First-principles data

Y3C in #71 | PET-OMat-S (machine-learned potential) | formation energy: -0.21 eV per atom